DFT results

Within r2SCAN, AgLa4Rh (space group C2/c, monoclinic) is found to have a resistivity times mean free path along worst axis of 29.9 ×10⁻¹⁶ Ω m² and a spin polarisation of current of -6 %.
Mo2Nb4Ti3 (space group C2/m, monoclinic) was studied in r2SCAN, where its resistivity times mean free path along worst axis equals 17.2 ×10⁻¹⁶ Ω m².
Within r2SCAN, Fe6Ge2Si (space group P-62m) is found to have a resistivity times mean free path along worst axis of 28.3 ×10⁻¹⁶ Ω m² and a spin polarisation of current of 69 %.
CoNi5Rh4 (space group C2/m, monoclinic) was studied in r2SCAN, where its resistivity times mean free path along worst axis equals 10.8 ×10⁻¹⁶ Ω m² and its spin polarisation of current equals 34 %.